DFT results

PBEsol predicts that tetragonal MgLaAgPb2 (space group I-4m2) has a N(E) within ~0.2 eV of EF of 0.588 states/eV per atom.